r²SCAN+rVV10 run on ZnBa₂Sb₂(130) slab (Ibam), Ba termination above Sb and BaSb finished: Ba surface-atom displacement along the outward normal, referenced to the slab center = -0.17 Å
r²SCAN run on Ir₃La₂Ge₅(021) slab (Ibam), Ir3La2Ge5 termination above Ir3La2Ge5 finished: La surface-atom displacement along the outward normal, referenced to the slab center = -0.08 Å
r²SCAN+U run on AgCoF3 (R-3c), (11-20) surface, ending in 2 F over F finished: F surface-atom displacement along the outward normal, referenced to the slab center = -0.28 Å
r²SCAN run on Sc₂Ge₃(010) slab (Immm), Ge termination above Sc₂Ge finished: Ge surface-atom displacement along the outward normal, referenced to the slab center = -0.01 Å
r²SCAN+rVV10 run on BiLa₂N(101) slab (P4/nmm), La termination above N finished: La surface-atom displacement along the outward normal, referenced to the slab center = -0.39 Å
r²SCAN run on HfTi2N2 (Immm), (001) surface, ending in half a plane of Hf over N finished: Hf surface-atom displacement along the outward normal, referenced to the slab center = -0.21 Å
r²SCAN run on BiInPd₂Ti₂(001) slab (I-42d), half a layer of Pd termination above Ti₂InBi finished: Pd surface-atom displacement along the outward normal, referenced to the slab center = -0.27 Å
r²SCAN run on W₂BaTeO₉(001) slab (P2₁), O termination above Te finished: O surface-atom displacement along the outward normal, referenced to the slab center = 0.00 Å
r²SCAN run on Al2Ti7O15 (C2/m), (001) surface, ending in half a plane of O over 2 O finished: O surface-atom displacement along the outward normal, referenced to the slab center = -0.25 Å
r²SCAN run on B33 TiNi (Cmcm), (021) surface, ending in Ni over Ti finished: Ni surface-atom displacement along the outward normal, referenced to the slab center = -0.10 Å
r²SCAN run on Co₃Rb₂S₄(110) slab (Ibam), half a layer of Co termination above 2 S and Rb finished: Co surface-atom displacement along the outward normal, referenced to the slab center = -2.46 Å
r²SCAN run on NbCa₂N₃(110) slab (C2/c), Ca termination above N and Ca finished: Ca surface-atom displacement along the outward normal, referenced to the slab center = -0.06 Å